Calculated properties

GGA-PBEsol predicts that SnPtSe₄ [Imma, #74] has a bulk elastic modulus of 36 GPa.

PET-OMat-S (machine-learned potential) predicts that ScPd₂Cu [P4/mmm, #123] has a bulk elastic modulus of 137 GPa.